Crystal; Space group; System; Method; Result; expt.
PdCo2Fe (110); No. 99; 3.7 Å slab; EAM (force field); surface energy 1.88 J/m2; -
SnTiS4; No. 74; gallium-on-tin substitution, 1-in-6 replacement; GGA-PBE; calculated gap between filled and empty levels 0.000 eV; -
Al5Co2 (100); No. 12; 12.6 Å slab; GGA-PBE; "mean distance to the nearest neighbour 2.538 Å; distance between the film's outermost nuclei 12.43 Å; shortest distance between two atoms 2.471 Å"; -
CuInSe2 (copper indium selenide); No. 31; (100) face, 6.2 Å slab; PBE+D3; electron affinity 4.13 eV; CuInSe2 (chalcopyrite, I-42d): electron affinity = 4.6 eV (300 K)